| Compound | Space group | System | Functional | Li magnetic moment [μ_B] | Relaxation volume [Å3] | d_min(Li-C) [Å] |
|---|---|---|---|---|---|---|
| V2AlC | P63/mmc | Li on V's site | r2SCAN meta-GGA | 0 | 1.6 | 2.06 |